Simulation summary

Q: What does PW6B95-D3(BJ)//ωB97X-D3(BJ) give for the reaction in which gaseous Ir(acac)(CO)₂ and SiH₂I₂ swap ligands to produce gaseous IrI(CO)₂ and SiH₂IOC(CH₃)(CHC(CH₃)(O)) (acac: acetylacetonate) (remark: not checked against measurements)?
A: The reaction enthalpy ΔHr (298 K) is 59.5 kJ/mol.